Calculated properties

Compound  Space group  Case  Method  Remark  Result
WSi2 (tungsten disilicide)  I4/mmm  randomly located tungsten vacancy defects (V_W), defect-to-lattice-site ratio 3.2:100, corresponding to 10% of the tungsten positions  PBEsol  -  typical nearest-neighbour W–W separation 3.17 Å; typical interatomic distance from tungsten to the closest silicon atom 2.58 Å; typical nearest-neighbour Si–Si separation 2.58 Å
Al5W  P6322  site-exchange disorder, long-range atomic order -0.01, ordered limit 1, random limit 0  PBEsol  a cell changed shape, which a film might not allow  typical nearest-neighbour W–W separation 2.75 Å; typical interatomic distance from tungsten to the closest aluminum atom 2.70 Å; typical nearest-neighbour Al–Al separation 2.71 Å
HfN (hafnium nitride)  Fm-3m  randomly distributed W_Hf substitutional defects, defect-to-lattice-site ratio 2.9:100, corresponding to 6% of the hafnium positions  PBEsol  -  typical nearest-neighbour W–W separation 4.82 Å; typical interatomic distance from tungsten to the closest hafnium atom 3.03 Å; typical interatomic distance from tungsten to the closest nitrogen atom 2.21 Å; typical nearest-neighbour Hf–Hf separation 3.13 Å; typical interatomic distance from hafnium to the closest nitrogen atom 2.22 Å; typical nearest-neighbour N–N separation 3.13 Å
WC (tungsten carbide)  P-6m2  randomly located tungsten vacancy defects (V_W), defect-to-lattice-site ratio 5.9:100, corresponding to 12% of the tungsten positions  PBEsol  some light atoms bonded to each other  typical nearest-neighbour W–W separation 2.79 Å; typical interatomic distance from tungsten to the closest carbon atom 2.12 Å; typical nearest-neighbour C–C separation 2.74 Å